* trigonal thallium silver plutonium oxide Tl3AgPu2O9 in P-3m1, no. 164: r²SCAN+U Tl 6s electron count per atom (filled states) 1.8, mean energy of the filled thallium 6s states measured from the valence band edge -2.58 eV, Tl 6p electron count per atom (filled states) 0.4, mean energy of the filled thallium 6p states measured from the valence band edge -3.17 eV, Ag 4d electron count per atom (filled states) 9.7, mean energy of the filled silver 4d states measured from the valence band edge -1.78 eV